Calculated properties

HSE06 predicts that oxygen vacancy near the a-HfO2/a-In3GaZn2O8 interface (4.3 Å into the amorphous HfO2 from interface 2, at a site bonded to 3 Hf) (remark: one site in one model; shallow levels aren't counted; a lower structure may be missing) has a stable charge state q for any EF in the a-In3GaZn2O8 gap of 2 e.
TASK gives oxygen vacancy near the a-Al2O3/a-In3GaZn2O8 interface (2.3 Å into the amorphous In3GaZn2O8 from interface 1, at a site bonded to 2 Ga + 1 Zn) (remark: one site in one model; shallow levels aren't counted; includes a wider rearrangement of the stack; a lower structure may be missing) a stable charge state q for any EF in the a-In3GaZn2O8 gap of 2 e.